{"compound": "YNi2InO7", "space_group": "P4_122, tetragonal", "method": "r²SCAN+U", "mean atomic volume [Å^3/atom]": 10}